Simulation summary

FeLuNO (space group P4/mmm) was studied in PET-OMat-S (machine-learned potential), where its stiffness matrix element C44 equals 79.70 GPa, its Hill-averaged Poisson ratio equals 0.248, its aggregate compressional wave velocity VP equals 5.653 km s⁻¹, its polycrystalline shear wave velocity equals 3.271 km s⁻¹ and its Debye temperature from elastic constants equals 469.1 K.
P3SiZr2 (space group P-4m2) was studied in MACE-MPA-0 (machine-learned potential), where its stiffness matrix element C44 equals 68.76 GPa, its Hill-averaged Poisson ratio equals 0.246, its aggregate compressional wave velocity VP equals 7.250 km s⁻¹, its polycrystalline shear wave velocity equals 4.207 km s⁻¹ and its Debye temperature from elastic constants equals 545.6 K.
Within SevenNet-0 (machine-learned potential), O6Ta3Zr (space group R-3) is found to have a stiffness matrix element C44 of 47.24 GPa, an ω_max(Γ) of the simulation cell of 628.9 cm⁻¹, a Hill-averaged Poisson ratio of 0.340, an aggregate compressional wave velocity VP of 4.431 km s⁻¹, a polycrystalline shear wave velocity of 2.181 km s⁻¹ and a Debye temperature from elastic constants of 300.6 K.
Within DFT-PBEsol, AuCaGaPd (space group R3m) is found to have a stiffness matrix element C44 of 21.21 GPa, a Hill-averaged Poisson ratio of 0.314, an aggregate compressional wave velocity VP of 3.377 km s⁻¹, a polycrystalline shear wave velocity of 1.760 km s⁻¹ and a Debye temperature from elastic constants of 215.1 K.
Ba4As2HBr (space group R-3m) was studied in PET-OMAD-S (machine-learned potential), where its stiffness matrix element C44 equals 17.71 GPa, its Hill-averaged Poisson ratio equals 0.252, its aggregate compressional wave velocity VP equals 2.961 km s⁻¹, its polycrystalline shear wave velocity equals 1.705 km s⁻¹ and its Debye temperature from elastic constants equals 173.5 K.
Within PET-MAD-S 1.6 (machine-learned potential), Al6NP5 (space group P3m1) is found to have a stiffness matrix element C44 of 45.93 GPa, a Hill-averaged Poisson ratio of 0.282, an estimated Vickers hardness (empirical correlation) of 6.979 GPa, an aggregate compressional wave velocity VP of 7.897 km s⁻¹, a polycrystalline shear wave velocity of 4.350 km s⁻¹ and a Debye temperature from elastic constants of 543.4 K.
Within PET-OMat-S (machine-learned potential), FeGa2Al6 (space group P-62m) is found to have a stiffness matrix element C44 of 21.93 GPa, a Hill-averaged Poisson ratio of 0.335, an aggregate compressional wave velocity VP of 5.441 km s⁻¹, a polycrystalline shear wave velocity of 2.713 km s⁻¹ and a Debye temperature from elastic constants of 360.1 K.
Within PET-OMAD-S (machine-learned potential), C5Si4Sn (space group I-4) is found to have a stiffness matrix element C44 of 185.2 GPa, a Hill-averaged Poisson ratio of 0.205, an estimated Vickers hardness (empirical correlation) of 21.72 GPa, an aggregate compressional wave velocity VP of 9.510 km s⁻¹, a polycrystalline shear wave velocity of 5.791 km s⁻¹ and a Debye temperature from elastic constants of 849.4 K.
Hg4S5Zn (space group R3m) was studied in PET-MAD-S 1.6 (machine-learned potential), where its stiffness matrix element C44 equals 14.59 GPa, its Hill-averaged Poisson ratio equals 0.376, its aggregate compressional wave velocity VP equals 3.359 km s⁻¹, its polycrystalline shear wave velocity equals 1.498 km s⁻¹ and its Debye temperature from elastic constants equals 172.8 K.
Sc3NiGa3Ge2 (space group P-62m) was studied in SevenNet-0 (machine-learned potential), where its stiffness matrix element C44 equals 27.53 GPa, its Hill-averaged Poisson ratio equals 0.381, its aggregate compressional wave velocity VP equals 4.545 km s⁻¹, its polycrystalline shear wave velocity equals 1.995 km s⁻¹ and its Debye temperature from elastic constants equals 261.4 K.
Bi3Mg4Rb (space group P4/mmm) was studied in PET-OMat-S (machine-learned potential), where its stiffness matrix element C44 equals 5.59 GPa, its Hill-averaged Poisson ratio equals 0.290, its aggregate compressional wave velocity VP equals 2.486 km s⁻¹, its polycrystalline shear wave velocity equals 1.352 km s⁻¹ and its Debye temperature from elastic constants equals 138.9 K.
BaMgPt2Zn (space group I-4m2) was studied in PET-MAD-S 1.6 (machine-learned potential), where its stiffness matrix element C44 equals 33.49 GPa, its Hill-averaged Poisson ratio equals 0.328, its aggregate compressional wave velocity VP equals 3.433 km s⁻¹, its polycrystalline shear wave velocity equals 1.736 km s⁻¹ and its Debye temperature from elastic constants equals 208.1 K.
Within PET-OMAD-S (machine-learned potential), CuHf2Zn (space group P4/mmm) is found to have a stiffness matrix element C44 of 64.55 GPa, a Hill-averaged Poisson ratio of 0.366, an aggregate compressional wave velocity VP of 3.769 km s⁻¹, a polycrystalline shear wave velocity of 1.732 km s⁻¹ and a Debye temperature from elastic constants of 226.6 K.
Mg6CuAg (space group I4/mmm) was studied in PET-OMat-S (machine-learned potential), where its stiffness matrix element C44 equals 40.81 GPa, its Hill-averaged Poisson ratio equals 0.280, its aggregate compressional wave velocity VP equals 4.702 km s⁻¹, its polycrystalline shear wave velocity equals 2.599 km s⁻¹ and its Debye temperature from elastic constants equals 318.8 K.
Within PET-OMAD-S (machine-learned potential), AlAsBi4Ga4 (space group R3m) is found to have a stiffness matrix element C44 of 17.73 GPa, a Hill-averaged Poisson ratio of 0.302, an aggregate compressional wave velocity VP of 3.202 km s⁻¹, a polycrystalline shear wave velocity of 1.705 km s⁻¹ and a Debye temperature from elastic constants of 182.7 K.
Within PET-MAD-S 1.6 (machine-learned potential), Cd7ZnSe8 (space group P3m1) is found to have a stiffness matrix element C44 of 14.54 GPa, a Hill-averaged Poisson ratio of 0.346, an aggregate compressional wave velocity VP of 3.618 km s⁻¹, a polycrystalline shear wave velocity of 1.757 km s⁻¹ and a Debye temperature from elastic constants of 193.5 K.
Within EAM (force field), AgPtTi2 (space group P4/mmm) is found to have a stiffness matrix element C44 of 58.51 GPa, a Hill-averaged Poisson ratio of 0.384, an aggregate compressional wave velocity VP of 4.130 km s⁻¹, a polycrystalline shear wave velocity of 1.793 km s⁻¹ and a Debye temperature from elastic constants of 235.6 K.
ScAlO3 (space group Pm-3m) was studied in DFT-PBEsol, where its stiffness matrix element C44 equals 129.8 GPa, its Hill-averaged Poisson ratio equals 0.234, its aggregate compressional wave velocity VP equals 9.696 km s⁻¹, its polycrystalline shear wave velocity equals 5.711 km s⁻¹ and its Debye temperature from elastic constants equals 892.9 K. Experimentally, ScAlO3 (Pnma) has a longitudinal speed of sound of 9.25 km/s (polycrystal, bulk density 4.15 g/cm3). Experimentally, ScAlO3 (perovskite, Pnma) has a transverse speed of sound of 5.72 km/s (isotropic aggregate value).
Within DFT-HSE06, Cs2F6PRb (space group Fm-3m) is found to have a stiffness matrix element C44 of 8.09 GPa, a Hill-averaged Poisson ratio of 0.333, an aggregate compressional wave velocity VP of 3.446 km s⁻¹, a polycrystalline shear wave velocity of 1.724 km s⁻¹ and a Debye temperature from elastic constants of 210.1 K.
Within DFT-PBEsol, MoTa (space group Fd-3m) is found to have a stiffness matrix element C44 of 59.47 GPa, a Hill-averaged Poisson ratio of 0.361, an aggregate compressional wave velocity VP of 4.954 km s⁻¹, a polycrystalline shear wave velocity of 2.308 km s⁻¹ and a Debye temperature from elastic constants of 304.9 K.
AgFeI4 (space group I-4) was studied in MACE-MPA-0 (machine-learned potential) (remark: not the ground state), where its stiffness matrix element C44 equals 5.16 GPa, its Hill-averaged Poisson ratio equals 0.238, its aggregate compressional wave velocity VP equals 1.555 km s⁻¹, its polycrystalline shear wave velocity equals 0.911 km s⁻¹ and its Debye temperature from elastic constants equals 86.04 K.
Within PET-OMat-S (machine-learned potential), C2GeSi2Sn (space group P3m1) is found to have a stiffness matrix element C44 of 65.46 GPa, a Hill-averaged Poisson ratio of 0.249, an estimated Vickers hardness (empirical correlation) of 9.853 GPa, an aggregate compressional wave velocity VP of 6.419 km s⁻¹, a polycrystalline shear wave velocity of 3.709 km s⁻¹ and a Debye temperature from elastic constants of 488.1 K.
BaCl4Pb (space group P4/mmm) was studied in SevenNet-0 (machine-learned potential), where its stiffness matrix element C44 equals 5.37 GPa, its Hill-averaged Poisson ratio equals 0.370, its aggregate compressional wave velocity VP equals 3.165 km s⁻¹, its polycrystalline shear wave velocity equals 1.440 km s⁻¹ and its Debye temperature from elastic constants equals 152.4 K.
Within PET-OMAD-S (machine-learned potential), HfRhScZn (space group P4mm) is found to have a stiffness matrix element C44 of 55.60 GPa, a Hill-averaged Poisson ratio of 0.331, an aggregate compressional wave velocity VP of 4.191 km s⁻¹, a polycrystalline shear wave velocity of 2.109 km s⁻¹ and a Debye temperature from elastic constants of 272.4 K.